Calculated properties

Cu7Ni (space group Fm-3m), neutral Ni-on-Cu antisite (next to 12 Cu), 32-atom cell, Ni-rich
functional: SCAN
remark: doubtful: it includes the strain energy of another functional's geometry
defect formation enthalpy ΔHf: 0.2 eV

InGaSeTe (space group P3m1), sheet, 2 layers
functional: HSE06@PBE
remark: doubtful
ionisation energy: 5.0 eV

hexagonal Sn2GeSi3C6 (space group P-62m)
functional: rVV10
remark: doubtful: the cell and its end members may not have kept one structure
mixing energy relative to GeSiC2 and SnSiC2 in the P-6m2 structure: -26.12 meV per atom

orthorhombic PtNiGeSi (space group Pmm2), (1 1 0) facet, slab thickness = 9.5 Å
functional: WC
remark: doubtful: it includes the strain energy of another functional's geometry
γ_surf: 0.7 J m⁻²

monoclinic Fe3CoNi8 (space group P2/m), neutral Ni-site vacancy (site 5 of 5), 24 atoms per supercell
functional: DFT (LDA)
average outward displacement of the defect's nearest neighbors: -0.029 Å
max. displacement of host atoms: 0.075 Å

cotunnite-type CaH2 (space group Pnma), neutral H vacancy (11-fold site), 24-atom cell, Ca-rich
functional: DFT-PBEsol
remark: doubtful
defect formation enthalpy ΔHf: 0.3 eV

antifluorite lithium sulfide (space group Fm-3m), (1 1 0) facet, slab thickness = 8.1 Å
functional: rSCAN
calculated E_gap: 4.0 eV

hexagonal MoNbSe4 (space group P-6m2)
functional: PBE+D3(BJ)
a: 3.349 Å
c-axis length: 12.59 Å

monoclinic ordered In0.75Al0.25P0.75Sb0.25 (space group Cm)
functional: AM05
volume: 27 A^3/atom

MoSi2-type Hf2Cu (space group I4/mmm)
functional: DFT (LDA)
DOS within ~0.4 eV of EF: 0.558 states/eV per atom

orthorhombic PtSi (space group Pnma), (010) surface, 9.0 Å film
functional: DFT-PBEsol
work function Φ: 5.1 eV
measured: PtSi (Pnma): work function 4.97 eV

W2Mo5 (space group C2/m), (001) surface, 15.5 Å film
functional: DFT-PBEsol
nearest-neighbor distance averaged over all atoms: 2.637 Å
slab thickness between the outermost nuclei: 14.38 Å
shortest interatomic distance: 2.550 Å

YInGa2Al2N6 (space group P1)
functional: rev-vdW-DF2
ΔHf: -1.0 eV/atom

trigonal Ge11Si (space group P3m1), neutral Ge-site vacancy (site 5 of 11), supercell size: 48 atoms, chemical potential limit: Si-rich
functional: PET-OMat-S (machine-learned potential)
defect formation enthalpy ΔHf: 2.4 eV

tetragonal LiBGeO4 (space group I-4), (1 0 0) facet, slab thickness = 11.4 Å
functional: HSE06@PBE
calculated minimum direct energy gap: 5.261 eV

stishovite (SiO2) (space group P42/mnm), (110) surface, 14.8 Å film
functional: DFT-r2SCAN
EA: 3.5 eV
measured: SiO2 (phase not stated): electron affinity 0.9 eV